At the r²SCAN level, MnCu$_{3}$Te$_{4}$ (space group P$\bar{4}$3m) shows a D$_{calc}$ of 6.31 g/cm^3, a decomposition energy (negative if stable) of 18 meV/atom, a cohesive energy of the solid of 3.19 eV atom⁻¹ and a DOS at E$_{F}$ of 0.52 per eV per atom.